Simulation summary

When an interstitial Na atom in phosphosilicate glass with P/Si ratio 1/8 (charge q = +1, average of all cells) is calculated with RPA on r2SCAN's orbitals (remark: not checked against measurements; the glass is a bond-switching model; from 1 of 3 cells), the migration-barrier difference from r2SCAN for moving 10 Å out of the lowest-energy site is 0.00 eV. We ran RPA on r2SCAN's orbitals on an extra Li atom in amorphous SiOₓ with x = 1.5 (charge +1, mean over cells) (remark: not checked against measurements; the glass is a bond-switching model; from 1 of 2 cells) and found that its migration-barrier difference from r2SCAN for moving 10 Å out of the lowest-energy site is 0.01 eV. We ran RPA on r2SCAN's orbitals on an interstitial Li atom in densified a-SiO2 (charge q = +1, average of all cells) (remark: not checked against measurements; the glass is a bond-switching model; from 1 of 2 cells) and found that its migration-barrier difference from r2SCAN for moving 10 Å out of the lowest-energy site is 0.00 eV. We ran RPA on r2SCAN's orbitals on an extra Li atom in organosilicate glass (SiCOH) with one methyl group to three Si (charge q = +1, average of all cells) (remark: not checked against measurements; the glass is a bond-switching model; from 1 of 3 cells) and found that its migration-barrier difference from r2SCAN for moving 10 Å out of the lowest-energy site is 0.04 eV. We ran RPA on r2SCAN's orbitals on one Li interstitial in porous carbon-doped oxide (SiCOH) with a methyl-to-Si ratio of 2/3 (charge q = +1, average of all cells) (remark: not checked against measurements; the glass is a bond-switching model; from 1 of 3 cells) and found that its migration-barrier difference from r2SCAN for moving 10 Å out of the lowest-energy site is 0.02 eV. When Al interstitial in a-SrTiO3 (charge q = +3, average of all cells) is calculated with RPA on r2SCAN's orbitals (remark: not checked against measurements; a learned potential made the glass; a lower path may be missing; from 1 of 2 cells), the migration-barrier difference from r2SCAN for moving 10 Å out of the lowest-energy site is 0.00 eV. When Na interstitial in a-Si3N4 (charge q = +1, average of all cells) is calculated with RPA on r2SCAN's orbitals (remark: not checked against measurements; a learned potential made the glass; the guest binds to a flaw of the glass in some cells; a lower path may be missing; from 1 of 4 cells), the migration-barrier difference from r2SCAN for moving 10 Å out of the lowest-energy site is -0.03 eV. When Cu interstitial in a-TiSi2O6 (charge q = +1, average of all cells) is calculated with RPA on r2SCAN's orbitals (remark: not checked against measurements; a learned potential made the glass; from 1 of 2 cells), the migration-barrier difference from r2SCAN for moving 10 Å out of the lowest-energy site is 0.02 eV.